DFT results

| crystal | symmetry | method | bulk modulus [GPa] | experimental value |
|---|---|---|---|---|
| La2Co3Al9 | Cmcm | r2SCAN | 107 | - |
| K4Tl4Al6Si6O24ClF | P23 | r2SCAN | 77 | - |
| TiP2O6S | Fdd2 | r²SCAN+rVV10 | 73 | - |
| AlB2-type calcium diboride | - | r2SCAN | 125 | - |
| Zr6N5 | C2/m | r2SCAN | 231 | - |
| LiLuPt3Be13 | Imm2 | r2SCAN | 149 | - |
| BiIn2S4 | P4/nnc | r²SCAN+rVV10 | 23 | - |
| ScZrFe4 | F-43m | r2SCAN | 131 | - |
| CuB4As3S2 | I-4m2 | r2SCAN | 130 | - |
| ScRuGe | P-62m | r2SCAN | 160 | - |
| Cu6CdZn5 | P-3m1 | r2SCAN | 125 | - |
| Na2Hf3S6 | C2/m | r2SCAN | 52 | - |
| Sr3NbO5 | P4/mmm | r²SCAN+rVV10 | 130 | - |
| ZnIn2Ga2As4Te | R3m | r²SCAN+rVV10 | 62 | - |
| BaIn4Te7 | P4/mbm | r²SCAN+rVV10 | 31 | - |
| LiTiZn2 | Fm-3m | PBEsol | 84 | - |
| silica | P6122 | r2SCAN | 119 | SiO2 (amorphous, silica glass): bulk modulus = 37 GPa |
| NaY3Se4 | Pm-3m | r2SCAN | 73 | - |
| TiGeAs | P4/nmm | PBEsol | 126 | - |
| NaGa(CN2)2 | Pnma | r²SCAN+rVV10 | 52 | - |
| La8NiRh5 | I-4 | r2SCAN | 59 | - |
| Ag4CdSn | Amm2 | PBEsol | 96 | - |
| Be4VS5 | P3m1 | r²SCAN+rVV10 | 93 | - |
| SnGe7Te8 | R3m | r²SCAN+rVV10 | 36 | - |
| Li2Ca3Ge2Te4Se2 | R-3m | r²SCAN+rVV10 | 45 | - |
| ScCrTeO6 | P-31c | r²SCAN+U | 179 | - |
| Ir4Ga5P | Pna21 | PBEsol | 185 | - |
| La3Mg2As2S2 | R-3m | r²SCAN+rVV10 | 76 | - |
| PtGeIrAsS2 | Pca21 | r²SCAN+rVV10 | 170 | - |
| YSc3 | Cmcm | PBEsol | 51 | - |
| half-Heusler ScPtSb | - | r2SCAN | 124 | - |
| MnCmO3 | Pnma | r2SCAN | 154 | - |